DFT results

Calculations on the band of the symmetric Si-H stretch of SiH2 bonded to two Si (one mode per cell) at the reacting site before the step SiH2* → Si* + H2(g) (bridging the two atoms of one dimer (Si and Si)) on otherwise bare Si(001)-2×1 (lateral cell size 2.4 nm²) with rev-vdW-DF2 yield a harmonic wavenumber of 2121 cm-1.